Computed values

Task: estimate the HSE06 on r²SCAN geometries result for an O atom (bonded to 1 In and 2 Ga; 2.86 Å from the defect) at an O vacancy holding one H (charge +1; as H on metal; the missing O was bonded to 1 Ga and 2 Zn; nearest metals Ga at 1.9 Å, Zn at 2.0 Å, Zn at 2.8 Å, Zn at 3.0 Å and Zn at 3.3 Å) in non-crystalline In–Ga–Zn oxide with [In]:[Ga]:[Zn] = 2:1:1 (remark: such values missed their lab check; a learned potential made the glass).
Answer: electric quadrupole coupling constant C_Q of the O-17 nucleus 5.74 MHz

Task: estimate the PBEsol on r²SCAN+rVV10 geometries result for rutile-structured TiO2 with 1 gallium substituted for titanium and 1 interstitially incorporated hydrogen per 16 formula units (lowest arrangement found, stress-free, space group P1, the ideal rutile cell's axes a ≤ b) (remark: not checked against measurements; the rutile cell can't hold a distortion that may lower it).
Answer: site-averaged aa component of the Ti Born effective charge tensor 5.94 e, site-averaged b-axis Born effective charge of titanium 6.06 e, avg. Ti Born effective charge (BEC, cc component) 7.38 e, site-averaged aa component of the Ga Born effective charge tensor 3.98 e, site-averaged b-axis Born effective charge of gallium 3.91 e and avg. Ga Born effective charge (BEC, cc component) 4.07 e

Task: estimate the DFT (r2SCAN) result for an In atom (bonded to 5 O; 3.77 Å from the defect) at interstitial H (charge -1; as H on metal; nearest metals In at 1.8 Å, In at 1.9 Å, Zn at 2.9 Å, In at 3.0 Å and Zn at 3.4 Å) in amorphous In-Zn-O with In:Zn = 2:1 (remark: not checked against measurements; a learned potential made the glass; usually not the lowest form at this charge; without the cell's charged background, about 0.2 eV higher per unit of positive charge; with the core hole its sign may differ).
Answer: ΔEB(In 1s, initial state) with respect to the pristine-film In average -0.05 eV and initial-state indium 1s core-electron binding energy minus that of the same atom without the defect 0.03 eV

Task: estimate the DFT (r2SCAN) result for an O atom (bonded to 2 In and 1 Ga at 1.88 to 2.21 Å) in non-crystalline In–Ga–Zn oxide with [In]:[Ga]:[Zn] = 5:1:3 (defect-free, quenched sample 2) (remark: such values missed their lab check; a learned potential made the glass).
Answer: electric quadrupole coupling constant C_Q of the O-17 nucleus 4.18 MHz and EFG asymmetry parameter η 0.77

Q: What does r²SCAN+rVV10//rev-vdW-DF2 give for CHC(CF3)O* on Ru(0001) (remark: the same calculation in rev-vdW-DF2 missed its lab check)?
A: The formation energy relative to CH4(g), H2O(g), HF(g) and H2(g) is 4.43 eV.

Q: What does DFT (r2SCAN) give for slip by 1/6[11-2] on (111) in BAs [F-43m] (in the glide set, under 2% compressive biaxial strain in the plane) (remark: not checked against measurements)?
A: The unstable SFE with out-of-plane relaxation only is 2685 mJ/m², the u_max/u_slip on the γ-line, with relaxation only perpendicular to the slip plane is 0.5, the maximum restoring stress, relaxation along the plane normal only is 47.76 GPa and the γ-surface energy at the full slip vector, atoms relaxed only perpendicular to the slip plane is 11.8 mJ/m².

Q: What does ωB97X-D3(BJ) give for gaseous CrH2⁺ (sextet, rearranged, cation of: chromium dihydride)?
A: The vibrational zero-point energy is 0.344 eV.

Task: estimate the transition-state theory on r²SCAN+rVV10 result for SiH3Cl adsorbed on unpassivated, adsorbate-free p(2x2) Si(100) with asymmetric surface dimers (1.18 nm² cell, gas at 10 Pa).
Answer: log10(equilibrium coverage) of the molecularly adsorbed species at 250 °C, as a fraction of sites and with reactions neglected -7.3

Q: What does rev-vdW-DF2//r²SCAN+rVV10 give for aniline adsorbed on hydroxylated β-Ga2O3(010), with 5.8 terminal OH and 5.8 bridging OH per nm² (coverage 0.73 per nm², intact) (remark: not checked against measurements)?
A: The adsorbate binding energy Eb (more negative = stronger binding) is -1.02 eV.

Q: What does optB88-vdW//rev-vdW-DF2 give for P* on Ir(211) (remark: the same calculation in rev-vdW-DF2 missed its lab check)?
A: The formation energy relative to PH3(g) and H2(g) is -2.61 eV.

Q: What does DFT-PBEsol give for wurtzite-type AlN with magnesium substituted on 8.33% and silicon on 8.33% of the cation sites ((0001) film at -2% biaxial strain, one quasi-random Al40Mg4Si4N48 cell) (remark: the same calculation in r2SCAN+rVV10 missed its lab check)?
A: The ε∞ perpendicular to c is 4.52 and the ε∞,∥ is 4.82.

Q: What does rev-vdW-DF2 give for Zn single atom on pristine 1H-phase TaS2 monolayer, free-standing (remark: the same calculation in r2SCAN+rVV10 missed its lab check)?
A: The adsorption energy at the most stable site, relative to the isolated atom (positive = bound) is 0.79 eV, the ETS (through-sheet penetration, free atom = 0) is 2.71 eV, the E_f at the lowest-energy site (μ_Zn = bulk Zn) is 0.32 eV and the formation energy of the pass-through transition state, referenced to bulk Zn is 3.81 eV.